Crystal, Space group, Functional, Average distance from Nb to its 7 nearest neighbors [Å]
ScNbO4, Pc, DFT-PBEsol, 2.062